DFT results

DFT-PBEsol predicts that monoclinic YSc$_{4}$AlN$_{6}$(100) [C2/m, #12] (4.7 Å film) has a work function of 3.15 eV.
DFT-PBEsol gives a (100) thin film of BaTiNiAs$_{2}$ (about 12 Å thick, with Hf for the outermost Ti) a work function of 3.84 eV.
DFT (r2SCAN) gives the (10-11) surface of Co3Ge2 [R-3m] (12.5 Å film) (remark: doubtful) a work function of 4.66 eV.
HISS+SOC predicts that orthorhombic HfZrSn(100) [Pnma, #62] (11.7 Å film) has a work function of 3.67 eV.
r2SCAN+D3(BJ)-ATM predicts that the (10-10) surface of Ta2W9Mo [P-3m1] (11.6 Å film) has a work function of 4.17 eV.
hybrid DFT (HSE06) gives MnP-type RhSb(001) (15.8 Å film) a work function of 4.71 eV.
MS-PBEl gives trigonal Pt$_{7}$Pd$_{2}$(0001) [P$\bar{3}$1m, #162] (13.5 Å film) a work function of 5.69 eV.
DFT-PBEsol predicts that tetragonal Ba$_{2}$Au$_{5}$Ga(100) [I4mm, #107] (16.3 Å film) has a work function of 3.90 eV.